Simulation summary

When the (11-20) surface of Sr6Pt2Au (P-31m) (7.4 Å film) is calculated with SOGGA, the density of states within about 0.2 eV of the Fermi level is 0.616 states/eV per atom.
When Au substituting for B (6-fold site) in MgB4 (Pnma) (1 in 32) is calculated with DFT (r2SCAN), the lattice constant a is 5.547 Å, the lattice constant b is 4.411 Å, the lattice constant c is 7.656 Å, the mean distance from the doped site to its 6 nearest neighbours is 2.211 Å and the change in volume per atom is 5.267 %.
We ran hybrid DFT (HSE06) on a neutral Sb vacancy in CaScSb (P4/nmm) (24-atom cell) and found that its density of states within about 0.4 eV of the Fermi level is 0.527 states/eV per atom.
We ran SevenNet-0 (machine-learned potential) on Cu2Pt2NiAl5 (Amm2) and found that its volume is 13.8 Å³/atom.
We ran DFT (r2SCAN) on Mo3B2 (P4/mbm) and found that its density of states within about 0.4 eV of the Fermi level is 0.486 states/eV per atom.
When Bi substituting for Sb (site 1 of 2) in GeSbF5 (P1) (1 in 4) is calculated with r²SCAN+D3(BJ), the computed widest gap near the Fermi level is 4.717 eV and the computed gap between filled and empty levels is 4.717 eV.
When AlGa5Si6P6 (Cm) is calculated with BEEF-vdW (remark: doubtful), the mean electron effective mass is 0.34 m_e.
We ran DFT (r2SCAN) on Zn8In8PO19 (R3m) and found that its largest spin moment on one atom is 0.321 μB.
When the (11-20) surface of LaZnAsN (P6_3mc) (8.0 Å film) is calculated with GAM (remark: doubtful: it includes the strain energy of another functional's geometry), the surface energy is 0.54 J/m2.
We ran DFT (PBEsol) on Fe substituting for Pd (site 2 of 4) in Y2Pd9Te (P4/mmm) (1 in 36) and found that its substitution energy is 1.77 eV.
We ran DFT (PBEsol) on a neutral Ga vacancy (site 5 of 6) in Ga6N2PAs3 (P1) (24-atom cell, from the pure elements) and found that its formation energy is 2.51 eV.
When Cl substituting for S (3-fold site) in marrite (AgPbAsS3) (1 in 12) is calculated with SevenNet-l3i5 (machine-learned potential), the substitution energy is -0.30 eV.